Simulation summary

monoclinic HfO2 in P2_1/c, no. 14, B in an interstitial position, total spin moment of 0 μB in the +3 charge state and 1 μB in the +2 charge state, with a metastable structure in the +3 charge state; DD-r²SCAN (remark: one charge is never the lowest (negative U); from an extrapolated curve; such barriers missed their lab check, and real ones can be far lower); classical thermal barrier for electron capture from the 1D configuration-coordinate model, starting charge state +3: 0.01 eV; Marcus barrier for electron capture in charge state +3: 0.00 eV